Calculated properties

Formula & Symmetry & Case & Method & Remark & A$_{iso}$(¹¹⁵In) [MHz] & Axial hyperfine parameter b for indium-115 (with A∥ = a + 2b) [MHz] \\
\hline
bixbyite In2O3 & Ia-3 & Al on In's site next to Mo on In's site, charge +2, spin 1/2, on the In site with 6 O at a mean 2.18 Å and the In site with 6 O at a mean 2.19 Å, about C1 symmetry, nucleus: In with 6 O at 2.15 to 2.42 Å, 3.43 Å from the atom with the most spin & HSE & rough, as it's sensitive to the k-mesh; the isotropic part lacks core polarization & 45.5 & 0.91 \\
InP & - & P-site O complexed with In-site Si (O$_{P}$–Si$_{In}$), charge +1, spin 1/2, about Cs symmetry, nucleus: In with 1 O at 2.27 Å and 3 P at 2.55 to 2.65 Å, 4.02 Å from the atom with the most spin & r²SCAN on HSE06 geometries & this charge is never the stable one; the isotropic part lacks core polarization; in a test radical the isotropic part was over 25% off the all-electron value & 149 & 10.9 \\